Ir2Ni (Pnma), (001) surface, 3.9 Å film by LDA → work function 4.8 eV
tetragonal RhCu5(1 1 0) surface (P4/mmm), 7.3 Å thick film by HSE06 → computed band gap 0.0 eV
trigonal InAlPSb(11-20) surface (P3m1), 10.6 Å thick film by HISS → computed band gap 1.6 eV
tetragonal In8Sn(0 0 1) surface (I4/mmm), 10.0 Å thick film by r2SCAN → surface energy 0.3 J/m²
LT-TiPtGe, Ir substituting for Ge, 1-in-8 replacement by vdW-DF2 (remark: doubtful: the moment doesn't fit the electron count, so bands are partly filled on this k-mesh) → net spin moment of the cell 0.555 μB, largest spin moment on one atom 0.236 μB
tetragonal CaRhBi2 (P4/nmm) by r2SCAN → energy of formation -0.5 eV per atom
orthorhombic Pb5Sn3S4Se4 (Pmm2), In substituting for Sn (site 3 of 3), 1-in-6 replacement by HSE06 → computed gap between filled and empty levels 0.000 eV
tetragonal Sc2ZrCo3 (P4/mmm), Hf substituting for Sc, 1-in-8 replacement by PBEsol+DMFT → largest lasting moment of a d shell in the paramagnet 0.397 μB, largest instantaneous moment of a d shell 1.474 μB
hexagonal TiNiSi(10-10) surface (P-62m), 15.7 Å thick film by HSE06 → work function 3.5 eV
HgHI (P1), sheet, 1 layer by HSE06+D3 → ionization potential 6.6 eV
tetragonal ZrNiSi (P4/nmm), Cu substituting for Ni, 1-in-8 replacement by r2SCAN+rVV10 → density of states within about 0.4 eV of the Fermi level 0.547 states/eV per atom
monoclinic RuSeTe(0 1 0) surface (P2_1/c), 12.3 Å thick film by HISS+SOC → computed band gap 1.1 eV
IrSiTe (P21/c), (010) surface, 12.5 Å film by HSE06 → electron affinity 4.6 eV
cubic LiLuPdGe (F-43m), neutral Pd-site vacancy, periodic cell with 32 atoms by HSE06 → computed gap between filled and empty levels 0.171 eV
rhombohedral In2Ga2PSb3(11-20) surface (R-3m), 7.9 Å thick film by r2SCAN+SOC → work function 4.6 eV
Ni3CuAl2 (P4/mmm) by PBEsol+DMFT → largest lasting moment of a d shell in the paramagnet 0.068 μB, largest instantaneous moment of a d shell 0.950 μB, mass enhancement of the quasiparticles 1.242
tetragonal Hf2ZrNbN4(1 0 0) surface (I-4m2), 11.2 Å thick film by r2SCAN+SOC → computed band gap 0.0 eV
trigonal WMoRu6(10-11) surface (P-3m1), 8.3 Å thick film by r2SCAN+SOC (remark: doubtful: it includes the strain energy of another functional's geometry) → surface energy 3.0 J/m²
trigonal ZrIrP (P31m) by r2SCAN+rVV10 → density of states within about 0.4 eV of the Fermi level 0.519 states/eV per atom
cubic LaPt4Zn (F-43m), Cu substituting for Pt, 1-in-16 replacement by HSE06 → substitution energy 0.6 eV
Ca6Pd5Ag, (010) slab, slab thickness ca. 15 Å, Miller indices {110} in the underlying cubic lattice, Sr substitution at the outermost Ca positions by r2SCAN → work function 2.3 eV
cubic TiRuRhZn (F-43m) by PBEsol → bulk modulus 219 GPa
Cu2AlTeSe2 (Cmc21), (100) surface, 11.8 Å film by vdW-DF2 → work function 5.5 eV
monoclinic Pb6S5 (C2/m) by HSE06 → density of states within about 0.4 eV of the Fermi level 0.130 states/eV per atom
tetragonal Ti4Co(1 0 0) surface (I4/m), 3.5 Å thick film by BLYP → work function 3.3 eV
cubic antiperovskite Sr3SnO, Lu substituting for Sr, 1-in-24 replacement by PET-MAD-S 1.6+D3(BJ) (machine-learned potential) → substitution energy 0.3 eV
orthorhombic In2AlN2As (Imm2), neutral N-on-As antisite, periodic cell with 30 atoms by LDA → density of states within about 0.4 eV of the Fermi level 0.059 states/eV per atom
monoclinic CsHPtF6 (C2), Sb substituting for Pt, 1-in-4 replacement by r2SCAN → computed widest gap near the Fermi level 1.532 eV, computed gap between filled and empty levels 0.000 eV
cubic Fe5Al8 (I-43m), Ni substituting for Al (11-fold site), 1-in-16 replacement by r2SCAN → density of states within about 0.4 eV of the Fermi level 0.429 states/eV per atom, spin polarisation near the Fermi level -52.51 %, net spin moment of the cell 18.79 μB, largest spin moment on one atom 2.592 μB
cubic NbRu2Al (Fm-3m), Sb substituting for Ru, 1-in-16 replacement by r2SCAN → density of states within about 0.4 eV of the Fermi level 0.440 states/eV per atom
tetragonal Ti2Ag(1 0 1) surface (I4/mmm), 8.4 Å thick film by PET-OMAD-S (machine-learned potential) → surface energy 2.0 J/m²
tetragonal CaLa13Zr2 (P4/mmm), pair in the far arrangement by PET-OMAD-S (machine-learned potential) → interaction energy of the pair (negative for attraction) 0.108 eV